Calculated properties

Compound & Space group & System & Theory & Result & experiment \\
\hline
CsCdSb & P6$_{3}$mc & - & DFT-r2SCAN & density 4.491 g/cm³; mean distance to the nearest neighbour 3.179 Å; lattice constant a 4.875 Å; lattice constant c 13.19 Å; mean distance from the Cd site to its 3 nearest neighbours 2.827 Å & - \\
TaO$_{2}$ & P2$_{1}$/c & - & DFT-HSE06 & density 10.11 g/cm³; mean distance to the nearest neighbour 1.973 Å; lattice constant a 5.685 Å; lattice constant b 4.859 Å; lattice constant c 5.702 Å; β of the conventional cell 117.4 ° & TaO2 (tetragonal, P42/mnm): density = 10 g/cm³ (298 K) \\
Pb$_{2}$MgSn$_{2}$Te$_{5}$ & R-3m & - & DFT-r2SCAN & density 6.767 g/cm³; mean distance to the nearest neighbour 3.156 Å; lattice constant a 4.499 Å; lattice constant c 55.20 Å; mean distance from the Te site to its 6 nearest neighbours 3.185 Å & - \\
A15 V$_{3}$Co & - & uniaxially strained by -2% along [001] & DFT-r2SCAN & density 7.233 g/cm³; mean distance to the nearest neighbour 2.358 Å; shortest distance from V to its first shell of neighbours 2.262 Å; longest distance from V to its first shell of neighbours 2.828 Å; mean transverse strain 0.456 % & - \\
WCr$_{3}$P$_{6}$Sb$_{2}$ & Cm & - & DFT-r2SCAN & density 7.052 g/cm³; mean distance to the nearest neighbour 2.332 Å; lattice constant a 11.44 Å; lattice constant b 3.098 Å; lattice constant c 10.22 Å; β of the conventional cell 91.44 ° & - \\
RbCN & Pmmn & - & DFT-PBEsol & density 2.408 g/cm³; mean distance to the nearest neighbour 1.783 Å; lattice constant a 4.414 Å; lattice constant b 6.385 Å; lattice constant c 5.456 Å; mean distance from the Rb site to its 8 nearest neighbours 3.161 Å & RbCN (cubic, Fm-3m): density = 2.3 g/cm³ (298 K) \\
V$_{6}$CSe$_{2}$ & C2/m & - & DFT-PBEsol & density 6.925 g/cm³; mean distance to the nearest neighbour 2.218 Å; lattice constant a 10.43 Å; lattice constant b 3.078 Å; lattice constant c 7.108 Å; β of the conventional cell 91.57 ° & - \\
MgGe$_{2}$ & P6/mmm & - & DFT-PBEsol & density 4.997 g/cm³; mean distance to the nearest neighbour 2.792 Å; lattice constant a 4.661 Å; lattice constant c 2.995 Å; shortest distance from Mg to another atom 2.995 Å & - \\